According to r2SCAN+U+rVV10, CoGa2I8 (C2/m) has a site-averaged Co spin moment (incl. induced contributions) of 3 Bohr magnetons.